rhombohedral VAlC2 in R3m, (11-20)-oriented surface, 4.9 Å thick film; DFT (PBE); electron affinity (EA): 4.02 eV